| compound | space group | method | remark | ΔE relative to P213 [meV per atom] |
|---|---|---|---|---|
| cubic nickel monosilicide (NiSi) | F-43m | LDA | doubtful: it includes the strain energy of another functional's geometry | 824.6 |
| cubic cobalt monosilicide (CoSi) | F-43m | TPSS | doubtful: it includes the strain energy of another functional's geometry | 1142 |
| orthorhombic ruthenium monosilicide (RuSi) | Pnma | GGA-PBEsol | doubtful: it includes the strain energy of another functional's geometry | 106.8 |
| hexagonal RuGe | P63/mmc | GGA-PBE | - | 509.8 |
| low cristobalite (silica) | - | LDA | doubtful: it includes the strain energy of another functional's geometry | -3.39 |